r2SCAN+rVV10 predicts that the reaction Ru(tmm)(CO)3 → Ru(tmm)(CO)2* + CO* (and then CO leaves to the gas; Ru(tmm)(CO)3 = tricarbonyl(trimethylenemethane)ruthenium) on disordered RuO2/Ru(0001) with 3.8 OH nm⁻², a stand-in for ruthenium's native oxide (1.57 nm² cell) (remark: not checked against measurements; one patch of a glass that a learned potential made) has a reaction energy (from the separated reactants to the adsorbed products, with the surface annealed) of -0.63 eV, a reaction energy (from the separated reactants to the separated products, with the surface annealed) of 0.74 eV and a desorption energy of the gaseous product of 1.37 eV.

r²SCAN predicts that P42/nmc tetragonal Hf0.5Zr0.5O2, Y on 18.8% of cation sites, compensating O vacancies on 4.69% of O sites (stress-free, one quasi-random Hf13Zr13Y6O61 cell) (remark: the tetragonal cell is distorted, and is tetragonal only on average; nearer to cubic than to tetragonal) has a shortest edge of the pseudocubic cell of 5.139 Å, a middle edge of the pseudocubic cell of 5.149 Å and a longest edge of the pseudocubic cell of 5.150 Å.

optB88-vdW//r2SCAN+rVV10 predicts that the reaction HfCp2Cl2 → Hf(C5H5)2Cl* + Cl* (HfCp2Cl2 = dichlorobis(cyclopentadienyl)hafnium) on clean TiN(100) (1.16 nm² cell) (remark: not checked against measurements) has a reaction energy (from the separated reactants to the adsorbed products) of -0.96 eV.

HISS predicts that Pt on Ge's site in diamond-cubic Ge in Fd-3m (net spin 0 μB at charge 0 and 1 μB at charge -1) (remark: the spin is unsure; such values missed their lab check) has a relaxation energy (charge 0, from the geometry of charge -1) of 0.15 eV, a Huang Rhys factor (charge 0, from the geometry of charge -1) of 15, an effective phonon energy (charge 0, along the 0/-1 configuration coordinate) of 10 meV, a relaxation energy (charge -1, from the geometry of charge 0) of 0.15 eV, a Huang Rhys factor (charge -1, from the geometry of charge 0) of 17 and an effective phonon energy (charge -1, along the 0/-1 configuration coordinate) of 8 meV.

r2SCAN with HSE06 band edges predicts that iron on the silicon site (FeSi) in sinoite (Si2ON2) (remark: a further charge may be stable; this method missed its lab check) has a highest stable charge of 1 e and a lowest stable charge of -2 e.

HSE06 on r2SCAN geometries gives a Zn atom (neighbours O at 1.99, 2.00, 2.02, 2.26 and 2.35 Å; nearest metal Ga at 2.87 Å; 4.2 Å from the defect) at an O vacancy (charge +1; the missing O was bonded to 1 Ga and 2 Zn; nearest metals Ga at 1.5 Å, Zn at 2.1 Å, Zn at 2.2 Å, Ga at 2.9 Å and Ga at 3.2 Å) in a-GaZnO (Ga:Zn = 1:1) (remark: a learned potential made the glass; this form is never the stable one in HSE06) a net s spin on the atom (in its PAW sphere) of 0.002 electrons, a net p spin on the atom (in its PAW sphere) of 0.001 electrons and a net d spin on the atom (in its PAW sphere) of 0.001 electrons.

ωB97M-V//ωB97X-D3(BJ) gives the gas-phase dissociative electron attachment e⁻ + Ta(OEt)3 → Ta(OEt)2 + OEt⁻ (remark: not checked against measurements; a ground state's spin is unsure) a thermochemical threshold energy at 0 K of 3.17 eV.

HSE gives a carbon–magnesium defect pair (CO–MgSi) in α-quartz SiO2 (charge 0, spin 1, about C1 symmetry, nucleus: Mg with 4 O at 1.84 to 2.21 Å, part of the defect, 2.84 Å from the atom with the most spin) (remark: the ground state is unsure; the isotropic part lacks core polarization) a principal ²⁵Mg hyperfine value (smallest in size) of -1.10 MHz, a principal ²⁵Mg hyperfine value (middle in size) of -1.25 MHz and a principal ²⁵Mg hyperfine value (largest in size) of -1.81 MHz.

r2SCAN+rVV10 gives the reaction Ru(chd)(CO)3 → Ru(chd)(CO)2* + CO (Ru(chd)(CO)3 = tricarbonyl(1,3-cyclohexadiene)ruthenium) on a-HfO2 with a surface OH coverage of 6.7 per nm² (1.19 nm² cell) (remark: not checked against measurements; one patch of a glass that a learned potential made) a reaction energy (from the separated reactants to the adsorbed products) of 0.12 eV, a reaction energy (from the separated reactants to the separated products) of 0.27 eV and a desorption energy of the gaseous product of 0.14 eV.

r2SCAN with HSE06 band edges gives interstitial Cu in ZrSiO4 in I41/amd (in the growth that favours it most, with chemical potentials relative to the elements of 0 eV for Cu) (remark: a lower state may be missing; not checked against measurements) a formation energy with Fermi level at valence band top (charge +2) of -2.47 eV, a formation energy with Fermi level at valence band top (charge +1) of -0.39 eV, a formation energy with Fermi level at valence band top (charge -1) of 10.69 eV and a formation energy with Fermi level in mid gap of 2.83 eV.

B2GP-PLYP-D3(BJ)//ωB97X-D3(BJ) predicts that the gas-phase ion-pair formation e⁻ + P(O)H2 → P(O)H⁺ + H⁻ + e⁻ (remark: not checked against measurements) has a thermochemical threshold energy at 0 K of 11.85 eV.

rev-vdW-DF2//r2SCAN+rVV10 predicts that a neutral Sn atom on Ge's site in Ge(110) surface covered with adsorbed hydrogen (1.36 nm² cell) (remark: r2SCAN+rVV10 missed its lab check) has a segregation energy from the sixth atomic layer to the top atomic layer (negative if favourable) of 0.01 eV, a segregation energy from the sixth atomic layer to the second atomic layer (negative if favourable) of -0.06 eV, a segregation energy from the sixth atomic layer to the third atomic layer (negative if favourable) of -0.01 eV and a segregation energy from the sixth atomic layer to the fourth atomic layer (negative if favourable) of -0.01 eV.

r2SCAN with HSE06 band edges gives Ta on Dy's site in Dy2O3 in Ia-3 (on the 24d site with 6 O neighbours at a mean 2.28 Å) (remark: spin-orbit coupling matters here, and is left out; less sure for a partly filled d or f shell; the host's gap may be too narrow) a transition level above valence band (0/-1) of 5.13 eV and a transition level below conduction band (0/-1) of 0.33 eV.

RPBE//rev-vdW-DF2 gives CHCHCHCHCHC adsorbed on Co(0001) (remark: the same calculation in rev-vdW-DF2 missed its lab check) a formation energy (against CH4(g) and H2(g)) of 8.36 eV.

optB88-vdW//rev-vdW-DF2 gives the dissociation of adsorbed SiF into adsorbed F and Si on the Ni-terminated δ-Ni2Si(100) surface (lattice parameters b < a < c) (remark: the same calculation in rev-vdW-DF2 missed its lab check) an activation barrier from the adsorbed reactant of 1.04 eV.

HISS predicts that interstitial hydrogen in low-density amorphous InGaZnO4 (5.53 g/cm³) (168-atom sample no. 3, Fermi level at the conduction band minimum, against ½H2) (remark: a learned potential made the glass; not checked against measurements) has a formation energy at the most stable site (charge +1) of -0.48 eV and a formation energy at the most stable site (charge -1, counting only the hydride at -1) of 0.21 eV.